Calculated properties

According to PBEsol ΔSCF on r2SCAN+rVV10 geometries, a Hf atom (bonded to 4 I, and to O of the surface) of intact adsorbed HfI4 on α-quartz SiO2(0001) with a geminal silanol density of 9.7 nm⁻² (surface coverage 0.70 nm⁻²) (remark: not checked against measurements; less sure for a transition metal in a compound) has a Hf 4f7/2 chemical shift referenced to the hafnium atom bonded to 4 I in the free HfI4 molecule of -0.72 eV. According to r2SCAN ΔSCF on r2SCAN+rVV10 geometries, a surface Hf atom (bonded to 6 O, and to N of the adsorbate; 1.9 Å below the adsorbate-free surface's top heavy atom) beside the adsorbed product of the step OH* + aniline → NHPh* + H2O on hydroxylated monoclinic HfO2 (-111) facet with 2.3 terminal OH and 2.3 μ-OH groups per nm² (surface coverage 0.76 nm⁻²) (remark: its lab check passed, but had no case like this; the product may have lower forms; less sure for a transition metal in a compound) has a Hf 4f7/2 core-level shift with respect to the substrate line of -0.31 eV, an initial-state term of ΔEB(Hf 4f7/2) relative to the substrate line of -0.28 eV and a final-state contribution to the Hf 4f7/2 core-level shift relative to the substrate peak of -0.03 eV. At the HSE06 ΔSCF on r2SCAN+rVV10 geometries level, a Hf atom (in C6H18HfN3; bonded to 3 N, and to 2 N of the surface) of the adsorbed product of the step Hf(NMe2)4 → Hf(NMe2)3* + NMe2* on bare AlN(10-10) (coverage 1.08 per nm²) (remark: not checked against measurements; the product may have lower forms; less sure for a transition metal in a compound) shows a Hf 4f7/2 binding energy shift relative to Hf bonded to 4 N in gas-phase Hf(NMe2)4 of 0.92 eV. According to PBEsol ΔSCF on r2SCAN+rVV10 geometries, a Hf atom (in C11H24HfN3; bonded to 3 N and 5 C, and to O of the surface) of reacted HfCp(NMe2)3 (turned into C11H24HfN3 (with H from the slab, on O)) on monoclinic ZrO2(-111) hydroxylated to 4.5 bridged OH groups/nm² (surface coverage 0.75 nm⁻²) (remark: not checked against measurements; other products may be lower; less sure for a transition metal in a compound) has a Hf 4f7/2 core-level shift relative to Hf bonded to 3 N and 5 C in gas-phase HfCp(NMe2)3 of 0.02 eV. According to r2SCAN ΔSCF on r2SCAN+rVV10 geometries, a Hf atom (in Cl3Hf; bonded to 3 Cl, and to 2 Si of the surface) of the adsorbed product of the step HfCl4 → HfCl3* + Cl* on unpassivated silicon (100) in the p(2×2) tilted-dimer structure (surface coverage 0.85 nm⁻²) (remark: not checked against measurements; the product may have lower forms; less sure, as electrons probably drifted into a level that the hole pulls down; less sure for a transition metal in a compound) has a Hf 4f7/2 chemical shift referenced to the hafnium atom bonded to 4 Cl in the free HfCl4 molecule of -2.87 eV and a final-state term of ΔBE(Hf 4f7/2) vs. gas-phase HfCl4 (reference Hf bonded to 4 Cl) of -2.30 eV.